Computed values

According to r2SCAN+rVV10, NaLiPaBr6 (P-31c) has a magnetisation of 0.043 T.
According to DFT (r2SCAN), Au9Pd2Mn (P4/mmm, #123) has a magnetisation of 0.27 T and a spin polarisation at Fermi level of -9 %.
According to DFT (r2SCAN), FeCrZr (Amm2, #38) has a magnetisation of 0.21 T and a spin polarisation at Fermi level of 5 %.
At the r2SCAN+U+rVV10 level, PuCuH2Cl8 (P-1, #2) shows a magnetisation of 0.13 T.
At the r2SCAN+U level, UIn2SrBr8 (P-1, #2) shows a magnetisation of 0.050 T.
According to DFT (r2SCAN), CuCeOSe (P4/nmm, #129) has a magnetisation of 0.16 T.
At the DFT (r2SCAN) level, MnCrV6 (Amm2, #38) shows a magnetisation of 0.19 T and a spin polarisation at Fermi level of -9 %.
At the DFT (r2SCAN) level, Ce4N2S3 (C2/m, #12) shows a magnetisation of 0.21 T and a spin polarisation at Fermi level of 84 %.
At the DFT (r2SCAN) level, AuTaTi2C (P4/mmm, #123) shows a magnetisation of 0.15 T and a spin polarisation at Fermi level of 61 %.
At the r2SCAN+rVV10 level, ordered Cs1.5Li0.5CuBr4 (P-3m1, #164) shows a magnetisation of 0.051 T and a spin polarisation at Fermi level of -100 %.
According to DFT (r2SCAN), MnVGe (Pnma, #62) has a magnetisation of 0.55 T and a spin polarisation at Fermi level of -67 %.
According to r2SCAN+rVV10, Ga2Hg2Br7 (Cm, #8) has a magnetisation of 0.014 T and a spin polarisation at Fermi level of -20 %.
At the r2SCAN+U level, ordered Ba4.5Ca1.5La2Fe4O15 (P1, #1) shows a magnetisation of 0.28 T.
At the r2SCAN+U level, VInF6 (P-31c, #163) shows a magnetisation of 0.22 T.
At the DFT (r2SCAN) level, Ga3Zr2Hf3 (P6_3/mcm, #193) shows a magnetisation of 0.082 T and a spin polarisation at Fermi level of -3 %.
According to DFT (r2SCAN), Ni9ScCa2 (R-3m, #166) has a magnetisation of 0.18 T and a spin polarisation at Fermi level of -38 %.
According to r2SCAN+U, nickel tungstate (NiWO4) (C2/m, #12) has a magnetisation of 0.31 T.
According to r2SCAN+U, NpNiRa2O6 (Fm-3m, #225) has a magnetisation of 0.23 T.
According to r2SCAN+rVV10, Rb2MnPu2Se6 (C2/m) has a magnetisation of 0.44 T.
According to r2SCAN+U, Mn2LiSbO6 (R3, #146) has a magnetisation of 0.86 T.
At the r2SCAN+rVV10 level, platinum pentafluoride (PtF5) (P2_1/c, #14) shows a magnetisation of 0.16 T and a spin polarisation at Fermi level of -100 %.
According to DFT (r2SCAN), YGd7O12 (I2_12_12_1, #24) has a magnetisation of 0.26 T.
At the r2SCAN+rVV10 level, Ba6Sb2PS (P2_1/c, #14) shows a magnetisation of 0.028 T and a spin polarisation at Fermi level of 96 %.
At the r2SCAN+U+rVV10 level, MoH2Br6 (P-1, #2) shows a magnetisation of 0.10 T.
According to DFT (r2SCAN), Ti2PtAgAl2 (P-6m2) has a magnetisation of 0.22 T and a spin polarisation at Fermi level of 0.0 %.
At the r2SCAN+rVV10 level, MnTeS (P3m1, #156) shows a magnetisation of 0.55 T and a spin polarisation at Fermi level of 68 %.
At the DFT (r2SCAN) level, NiSr4Ba (C2/c, #15) shows a magnetisation of 0.007 T and a spin polarisation at Fermi level of -17 %.
At the r2SCAN+U level, Np2K5F12 (P-1, #2) shows a magnetisation of 0.24 T and a spin polarisation at Fermi level of 100 %.
At the DFT (r2SCAN) level, Rb2Pa(IO3)6 (R-3) shows a magnetisation of 0.024 T.
At the DFT (r2SCAN) level, ScRh2Bi (Fm-3m) shows a magnetisation of 0.11 T and a spin polarisation at Fermi level of -53 %.
At the DFT (r2SCAN) level, Ru-1212 (Ru-1212) (P4/mbm, #127) shows a magnetisation of 0.20 T and a spin polarisation at Fermi level of -14 %.
At the DFT (r2SCAN) level, Fe5Al3 (Im-3m) shows a magnetisation of 1.41 T and a spin polarisation at Fermi level of -50 %.